First-principles data

WC predicts that Ba2NiO4 (001) (space group I4/mmm) (6.4 Å film) has a density of states within about 0.2 eV of the Fermi level of 0.969 states/eV per atom. r²SCAN predicts that the (10-10) surface of BaSr (space group P-3m1) (14.7 Å film) has a density of states within about 0.2 eV of the Fermi level of 1.709 states/eV per atom. HSE12s gives a slab model of the (010) surface of V3W3Cr2 (about 8 Å thick ({110} on the underlying tetragonal axes), with Mo for the outermost V) a density of states within about 0.2 eV of the Fermi level of 0.608 states/eV per atom. BEEF-vdW predicts that a slab model of the (100) surface of CrCo5 (about 7 Å thick ({110} on the underlying cubic axes)) (remark: doubtful) has a density of states within about 0.2 eV of the Fermi level of 1.330 states/eV per atom, a spin polarisation near the Fermi level of -49.73 % and a largest spin moment on one atom of 1.576 μB. HSE12 predicts that a slab model of the (11-20) surface of BaMgAu2 (about 14 Å thick (on the ordered crystal's own axes)) has a density of states within about 0.2 eV of the Fermi level of 0.421 states/eV per atom. HSE06 gives a slab model of the (110) surface of Ru2Rh2NiAl5 (about 8 Å thick) a density of states within about 0.2 eV of the Fermi level of 0.292 states/eV per atom. HSE06 predicts that ScRh4Ga3 (10-10) (space group R-3m) (6.2 Å film) has a density of states within about 0.2 eV of the Fermi level of 0.376 states/eV per atom. HSE06 gives TaRu3 (0001) (space group P63/mmc) (6.5 Å film) a density of states within about 0.2 eV of the Fermi level of 0.737 states/eV per atom. r²SCAN gives the (10-10) surface of UIrAl (space group P-62m) (5.9 Å film) a density of states within about 0.2 eV of the Fermi level of 0.920 states/eV per atom, a spin polarisation near the Fermi level of 37.92 % and a largest spin moment on one atom of 2.558 μB. LDA predicts that TiMo3Ga2C2 (11-20) (space group P3m1) (7.6 Å film) has a density of states within about 0.2 eV of the Fermi level of 0.683 states/eV per atom. r²SCAN predicts that CaCoGa4 (001) (space group Pmma) (20.3 Å film) has a density of states within about 0.2 eV of the Fermi level of 0.418 states/eV per atom. rMS-RPBEl gives a slab model of the (110) surface of SrCa4Mg (about 8 Å thick (on the ordered crystal's own axes), with Ba for the outermost Ca) a density of states within about 0.2 eV of the Fermi level of 1.381 states/eV per atom. SG4 predicts that In5Te2Se2S (space group R3m) has a density of states within about 0.2 eV of the Fermi level of 0.419 states/eV per atom. r2SCAN+D3(BJ) predicts that Y2SiSe (10-10) (space group R-3m) (7.0 Å film) has a density of states within about 0.2 eV of the Fermi level of 0.542 states/eV per atom. TM gives Sr2Pd2Ag (100) (space group P4/mbm) (7.4 Å film) (remark: doubtful) a density of states within about 0.2 eV of the Fermi level of 0.368 states/eV per atom. PBEsol predicts that Zr3NbC2N2 (space group R-3m) has a density of states within about 0.2 eV of the Fermi level of 0.312 states/eV per atom, a shear modulus (Hill average) of 184.4 GPa, a Young's modulus (Hill average) of 451.1 GPa, an elastic constant C11 of 507.7 GPa, an elastic constant C12 of 132.2 GPa and an elastic constant C13 of 171.8 GPa. PBEsol predicts that the (110) surface of AgCu2Zn3 (space group P4/mmm) (8.0 Å film) (remark: doubtful) has a density of states within about 0.2 eV of the Fermi level of 0.403 states/eV per atom. r2SCAN+SOC predicts that ScAlGe (100) (space group P4/nmm) (11.6 Å film) has a density of states within about 0.2 eV of the Fermi level of 0.515 states/eV per atom. PBEsol predicts that IrRh2Pt (110) (space group P4/mmm) (7.6 Å film) has a density of states within about 0.2 eV of the Fermi level of 1.446 states/eV per atom. PBEsol gives Hf3Co2NiSi3 (space group P3m1) a density of states within about 0.2 eV of the Fermi level of 0.349 states/eV per atom, a shear modulus (Hill average) of 68.22 GPa, a Young's modulus (Hill average) of 178.3 GPa, an elastic constant C11 of 235.3 GPa, an elastic constant C12 of 112.9 GPa and an elastic constant C13 of 118.8 GPa. LDA gives Ag3Br2Cl2 (110) (space group P-1) (9.2 Å film) a density of states within about 0.2 eV of the Fermi level of 0.371 states/eV per atom. HSE06 predicts that PdNiAu6 (space group I4/mmm) has a density of states within about 0.2 eV of the Fermi level of 0.285 states/eV per atom. PBEsol gives Bi5Se8 (001) (space group F-43m) (17.9 Å film) a density of states within about 0.2 eV of the Fermi level of 0.422 states/eV per atom. HSE06 predicts that VPd5Cu4 (space group P4/mmm) has a density of states within about 0.2 eV of the Fermi level of 0.278 states/eV per atom, a spin polarisation near the Fermi level of 27.51 % and a largest spin moment on one atom of 2.263 μB.